{"formula": "monoclinic La2V2Ge3", "sg": "P2/m, #10", "xc": "r²SCAN", "max. atomic moment [Bohr magnetons]": 1.81, "magnetisation μ_0M [T]": 0.00, "magnitude of the spin polarisation P at the Fermi energy [%]": 0.00, "ferromagnetic stabilization energy relative to the lowest competing magnetic order [meV per magnetic atom]": -15}
{"formula": "MnVO3-I", "xc": "r²SCAN+U", "magnetisation μ_0M [T]": 0.00, "ferromagnetic stabilization energy relative to the lowest competing magnetic order [meV per magnetic atom]": -9}
{"formula": "orthorhombic ordered Mg0.75Hg0.25O (010)", "sg": "Pmn21, #31", "xc": "r²SCAN", "γ_surf [J m⁻²]": 1.03}
{"formula": "monoclinic Ge2NbO6", "sg": "P21/c, #14", "xc": "r²SCAN", "average volume per atom [Å³ per atom]": 10.9}
{"formula": "orthorhombic Cu2MoO3", "sg": "Immm, #71", "xc": "r²SCAN", "average volume per atom [Å³ per atom]": 11.6}
{"formula": "triclinic Ni2ZrO5", "sg": "P1, #1", "xc": "r²SCAN+U", "computed VBM–CBM gap [eV]": 0.37}
{"formula": "monoclinic Al12W5O33", "sg": "C2/m, #12", "xc": "HSE", "computed minimum direct band gap [eV]": 1.85, "computed band gap including spin-orbit coupling [eV]": 1.84}
{"formula": "monoclinic CuScF6", "sg": "Cm, #8", "xc": "r²SCAN+U", "E_f [eV per atom]": -2.88}
{"formula": "triclinic Ni3TiO5", "sg": "P-1, #2", "xc": "r²SCAN+U", "computed minimum direct band gap [eV]": 2.74}
{"formula": "rhombohedral Ag2TeO2", "sg": "R-3m, #166", "xc": "r²SCAN+rVV10", "E_f [eV per atom]": -0.52}
{"formula": "hexagonal VCuSi", "sg": "P63/mmc, #194", "xc": "r²SCAN", "average volume per atom [Å³ per atom]": 12.8}
{"formula": "rhombohedral Fe9Si3O16", "sg": "R3m, #160", "xc": "HSE", "computed VBM–CBM gap [eV]": 0.99}